interstitial H near the interface of amorphous Al2O3 on SnO(001) (0.0 Å into SnO off interface 1, relaxed to 1 O bond(s) at charge +1 and to 1 Sn bond(s) at charge -1) was studied in TASK (remark: one site in one model; one charge is only metastable; includes a wider rearrangement of the stack; the H stays a proton, with its electrons on the stack's own atoms; its depth differs with its charge; the same calculation in HSE06 missed its lab check), where its ε(+1/0) − E_VBM, SnO equals 1.73 eV.